1. KCuS2 (P4/mbm): harmonic phonons in HSE06 (as a correction to r2SCAN's) average vibrational frequency calculated with the HSE06 hybrid functional 189 cm⁻¹, HSE06 zero-point energy 35.2 meV/atom, lowest phonon frequency at cell-doubling wavevectors (HSE06, negative if imaginary) 29 cm⁻¹, HSE06 maximum phonon frequency ω_max 403 cm⁻¹, rms vibrational amplitude of copper along a single axis at 0 K with the HSE06 hybrid functional 0.0477 Å, average Cu force constant calculated with the HSE06 hybrid functional 222 N/m
2. anticotunnite dilithium oxide: harmonic phonons in HSE06 (as a correction to r2SCAN's) average vibrational frequency calculated with the HSE06 hybrid functional 421 cm⁻¹, HSE06 zero-point energy 78.2 meV/atom, lowest phonon frequency at cell-doubling wavevectors (HSE06, negative if imaginary) 89 cm⁻¹, HSE06 maximum phonon frequency ω_max 744 cm⁻¹, rms vibrational amplitude of oxygen along a single axis at 0 K with the HSE06 hybrid functional 0.0582 Å, average O force constant calculated with the HSE06 hybrid functional 148 N/m
3. V4SrO9 (P4/n, #85): harmonic phonons in HSE06 (with PBEsol+U's Born charges) average vibrational frequency calculated with the HSE06 hybrid functional 405 cm⁻¹, HSE06 zero-point energy 75.4 meV/atom, lowest phonon frequency at cell-doubling wavevectors (HSE06, negative if imaginary) 40 cm⁻¹, HSE06 maximum phonon frequency ω_max 1116 cm⁻¹, rms vibrational amplitude of strontium along a single axis at 0 K with the HSE06 hybrid functional 0.0416 Å, average Sr force constant calculated with the HSE06 hybrid functional 103 N/m
4. Gd2SrO4 (Pnma, #62): harmonic phonons in HSE06 (as a correction to r2SCAN's, with PBEsol's Born charges) average vibrational frequency calculated with the HSE06 hybrid functional 261 cm⁻¹, HSE06 zero-point energy 48.6 meV/atom, lowest phonon frequency at cell-doubling wavevectors (HSE06, negative if imaginary) 36 cm⁻¹, HSE06 maximum phonon frequency ω_max 611 cm⁻¹, rms vibrational amplitude of strontium along a single axis at 0 K with the HSE06 hybrid functional 0.0415 Å, average Sr force constant calculated with the HSE06 hybrid functional 103 N/m
5. wurtzite beryllium monoxide: harmonic phonons in HSE06 (as a correction to r2SCAN's) average vibrational frequency calculated with the HSE06 hybrid functional 634 cm⁻¹, HSE06 zero-point energy 117.8 meV/atom, lowest HSE06 phonon frequency among modes that double the primitive cell (negative if imaginary) 240 cm⁻¹, HSE06 maximum phonon frequency ω_max 1117 cm⁻¹
6. NbFe3Sr3Si2O14 (P321, #150): harmonic phonons in HSE06 (as a correction to r2SCAN's, with PBEsol+U's Born charges) average vibrational frequency calculated with the HSE06 hybrid functional 386 cm⁻¹, HSE06 zero-point energy 71.9 meV/atom, lowest phonon frequency at cell-doubling wavevectors (HSE06, negative if imaginary) 52 cm⁻¹, HSE06 maximum phonon frequency ω_max 1029 cm⁻¹, rms vibrational amplitude of strontium along a single axis at 0 K with the HSE06 hybrid functional 0.043 Å, average Sr force constant calculated with the HSE06 hybrid functional 98 N/m
7. ZrSi2O6 (C2/c, #15): harmonic phonons in HSE06 (as a correction to r2SCAN's) average vibrational frequency calculated with the HSE06 hybrid functional 502 cm⁻¹, HSE06 zero-point energy 93.3 meV/atom, lowest phonon frequency at cell-doubling wavevectors (HSE06, negative if imaginary) 55 cm⁻¹, upper limit of the HSE06 phonon spectrum 1189 cm⁻¹